Simulation summary

When Cd4Mg2SeTe5 (Cm, no. 8) (at the lattice parameters of Hg4Mg2SeTe5) is calculated with DFT (r2SCAN), the m_e* is 0.13 m_e.
When C2H6Zn (P21/c, no. 14) (at 0.5 GPa) is calculated with DFT (LDA), the m_e* is 0.67 m_e.